Computed values

r²SCAN gives NbCrC2 in P-6m2 a near-Fermi-level density of states (DOS, window half-width ≈ 0.2 eV) of 0.551 states/eV per atom and a Fermi-surface average of vF of 3.176 10⁵ m/s.

PBE predicts that the (110) surface of Nb in Im-3m (11.7 Å film) has a near-Fermi-level density of states (DOS, window half-width ≈ 0.2 eV) of 1.436 states/eV per atom.

PBE gives In2Au in P4/nmm a near-Fermi-level density of states (DOS, window half-width ≈ 0.2 eV) of 0.392 states/eV per atom.

PBEsol predicts that the (001) surface of fcc Ir in Fm-3m (5.8 Å film) has a near-Fermi-level density of states (DOS, window half-width ≈ 0.2 eV) of 1.179 states/eV per atom.

r²SCAN+rVV10 gives a (100) slab of PdTiSi2 in Pmn21 (film 7.8 angstroms in thickness) a near-Fermi-level density of states (DOS, window half-width ≈ 0.2 eV) of 0.409 states/eV per atom.

PBEsol gives a (010) slab of Nb2ZrCN2 in Immm (film 9.0 angstroms in thickness) (remark: doubtful: the k-mesh, or the interpolation on it, may be too coarse) a near-Fermi-level density of states (DOS, window half-width ≈ 0.2 eV) of 0.426 states/eV per atom.

PBE predicts that a (100) slab of Cu3Se2 in P-421m (film 6.2 angstroms in thickness) has a near-Fermi-level density of states (DOS, window half-width ≈ 0.2 eV) of 0.731 states/eV per atom.

PBEsol predicts that a (10-10) slab of NbTiC2 in R-3m (film 3.6 angstroms in thickness) has a near-Fermi-level density of states (DOS, window half-width ≈ 0.2 eV) of 0.386 states/eV per atom.

r²SCAN gives Sn3Ge2 in P4/mbm a near-Fermi-level density of states (DOS, window half-width ≈ 0.2 eV) of 0.436 states/eV per atom.

LDA gives CoFeMn in P3m1 a near-Fermi-level density of states (DOS, window half-width ≈ 0.2 eV) of 1.351 states/eV per atom and a Fermi-surface average of vF of 2.983 10⁵ m/s.

PBE+D3(BJ) predicts that Nb2PdS6 in C2/m has a near-Fermi-level density of states (DOS, window half-width ≈ 0.2 eV) of 0.166 states/eV per atom.

PBEsol predicts that a (0001) slab of TaGe2 in P6222 (film 6.7 angstroms in thickness) has a near-Fermi-level density of states (DOS, window half-width ≈ 0.2 eV) of 0.939 states/eV per atom.